Computed values

| compound | space group | system | functional | remark | defect formation energy [eV] |
|---|---|---|---|---|---|
| Mg2BeCd3Te6 | P3m1 | neutral tellurium vacancy (site 6 of 6), 48-atom cell, chemical potentials of the pure elements | SCAN | doubtful: it includes the strain energy of another functional's geometry | 3.1 |
| InAl5Sb6 | Pm | neutral antimony vacancy (site 2 of 6), 24-atom cell, chemical potentials of the pure elements | DFT-PBEsol | - | 2.9 |
| In5Ga2P4As3 | Cm | neutral indium vacancy (site 2 of 5), 42-atom cell, chemical potentials of the pure elements | DFT (r2SCAN) | doubtful | 4.0 |
| SrAuSi | P63/mmc | neutral silicon on the gold site, 24-atom cell, chemical potentials of the pure elements | MS1 | doubtful: it includes the strain energy of another functional's geometry | 0.3 |
| Sr2In2Al | C2/m | neutral aluminum interstitial, 30-atom cell, chemical potentials of the pure elements | DFT-PBEsol | - | 0.8 |
| ScPt2Zn2Ga2 | R-3m | neutral Zn-on-Sc antisite, 28-atom cell, from the pure elements | DFT (r2SCAN) | - | 2.3 |
| Y4RuIr | C2/c | neutral yttrium vacancy (4-fold site), 24-atom cell, chemical potentials of the pure elements | PET-OMat-S (machine-learned potential) | - | 2.1 |
| LaPd3In2 | P63/mmc | neutral indium vacancy, 36-atom cell, chemical potentials of the pure elements | PET-OMAD-S (machine-learned potential) | - | 1.9 |
| IrPdNi2Si2 | P4mm | neutral palladium on the iridium site, 24-atom cell, chemical potentials of the pure elements | DFT (LDA) | doubtful: it includes the strain energy of another functional's geometry | -0.7 |
| IrRh4Al5 | P4/mmm | neutral rhodium vacancy (site 1 of 2), 40-atom cell, chemical potentials of the pure elements | hybrid DFT (HSE06) | doubtful: it includes the strain energy of another functional's geometry | 2.8 |
| V2CS2 | P-3m1 | neutral sulfur on the carbon site, 35-atom cell, chemical potentials of the pure elements | TM | doubtful: it includes the strain energy of another functional's geometry | 0.8 |
| Ca3MgO4 | P4/mmm | neutral calcium vacancy (site 2 of 2), 32-atom cell, chemical potentials of the pure elements | MACE-MPA-0 (machine-learned potential) | - | 7.4 |
| Rh3Cu5 | R-3m | neutral nitrogen at an interstitial site, 32-site supercell, μ_Rh at the Rh-rich limit | PET-OMAD-S (machine-learned potential) | - | 0.5 |
| FeCo2 | P4/mmm | neutral cobalt vacancy (next to 4 Co and 4 Fe), 24-site supercell, μ_Co at the Co-rich limit | PET-OMat-S (machine-learned potential) | - | 1.3 |
| Fe15Si | Pm-3m | neutral iron vacancy (site 4 of 4), 32-site supercell, μ_Fe at the Fe-rich limit | DFT (r2SCAN) | - | 2.0 |
| Mg4Ag3Ge | R-3m | neutral Ge vacancy, 32-atom cell, from the pure elements | OFR2 | doubtful: it includes the strain energy of another functional's geometry | 0.6 |
| Ga7P4AsSb2 | Cm | neutral lithium at an interstitial site, 28-atom cell, chemical potentials of the pure elements | DFT-PBEsol | doubtful: it relaxed to a cell whose proportions differ from the given one's by over 8% | 0.3 |
| Ca2AgGa6Sn | P-4m2 | neutral Ga interstitial, 30-atom cell, from the pure elements | SevenNet-0 (machine-learned potential) | - | 0.7 |
| SrAg2Zn | R3m | neutral silver interstitial, 32-atom cell, chemical potentials of the pure elements | DFT (r2SCAN) | - | 0.2 |
| TiPt3S3Se5 | Cm | neutral selenium vacancy (site 5 of 5), 24-atom cell, chemical potentials of the pure elements | vdW-DF | doubtful: it includes the strain energy of another functional's geometry | 1.3 |
| Zr2Pd9Cu | P4/mmm | neutral copper on the palladium site (site 2 of 4), 24-atom cell, chemical potentials of the pure elements | DFT (LDA) | doubtful: it includes the strain energy of another functional's geometry | 0.8 |
| Sc2HfPd3Ge3 | Amm2 | neutral scandium on the palladium site (4-fold site), 36-atom cell, chemical potentials of the pure elements | PET-OMAD-S (machine-learned potential) | - | 0.8 |
| MoNi14Ga | P4/mmm | neutral nickel vacancy (site 1 of 5), 32-atom cell, chemical potentials of the pure elements | PET-OMat-S (machine-learned potential) | - | 1.4 |
| Sn2TeSe6 | - | neutral tin on the selenium site (next to 1 Sn and 2 Te) in a sheet, 27-atom cell, chemical potentials of the pure elements | DFT (r2SCAN) | - | 1.1 |
| Pb2Sn3HgS6 | P1 | neutral mercury on the lead site (site 2 of 2), 36-atom cell, chemical potentials of the pure elements | DFT-PBEsol | - | 0.8 |
| LaPdAg2In4 | R-3m | neutral indium vacancy (4-fold site), 32-atom cell, chemical potentials of the pure elements | TM | doubtful: it includes the strain energy of another functional's geometry | 1.3 |
| ZnPSeS2 | - | neutral selenium on the sulfur site in a sheet, 30-atom cell, chemical potentials of the pure elements | DFT-PBEsol | - | 0.3 |
| Ti2Zr2MoC5 | R3m | neutral titanium on the zirconium site (site 1 of 2), 40-atom cell, chemical potentials of the pure elements | PET-OMAD-S (machine-learned potential) | - | -0.1 |
| La3Rh9P2 | P-3m1 | neutral La vacancy (site 2 of 2), 28-atom cell, from the pure elements | hybrid DFT (HSE06) | doubtful: it includes the strain energy of another functional's geometry | 6.8 |
| Se2S | P21 | neutral selenium vacancy (site 2 of 2), 48-site supercell, μ_S at the S-rich limit | HSE06+D3(BJ) | doubtful: it includes the strain energy of another functional's geometry | 1.8 |
| CsVP2S7 | C2 | neutral sulfur on the phosphorus site, 33-atom cell, chemical potentials of the pure elements | hybrid DFT (HSE06) | - | 3.1 |
| Mg2AuAg | P4/mmm | neutral Au vacancy, 32-atom cell, from the pure elements | hybrid DFT (HSE06) | doubtful: it includes the strain energy of another functional's geometry | 1.3 |